{"formula": "hexagonal NbP", "sg": "P-6m2", "case": "+0.75% biaxial strain in the (0001) plane", "xc": "MS2", "DOS within ~0.2 eV of E_F [states/eV per atom]": 0.224, "average v_F [10⁵ m/s]": 3.488}
{"formula": "monoclinic LaYC₂I₂", "sg": "Cm", "xc": "PBE+D3(BJ)", "DOS within ~0.2 eV of E_F [states/eV per atom]": 0.297}
{"formula": "rhombohedral FeCoNi₂", "sg": "R-3m", "case": "-1% biaxial strain in the (0001) plane", "xc": "LDA (VWN)", "DOS within ~0.2 eV of E_F [states/eV per atom]": 1.131, "average v_F [10⁵ m/s]": 2.966, "electron spin polarization in an energy window around E_F [%]": -54.74, "max. atomic spin moment m_s [Bohr magnetons]": 2.166}
{"formula": "tetragonal Ti₂CS₂", "sg": "I4/mmm", "case": "at 8 GPa", "xc": "PBE+D3(BJ)", "remark": "doubtful", "DOS within ~0.2 eV of E_F [states/eV per atom]": 0.297}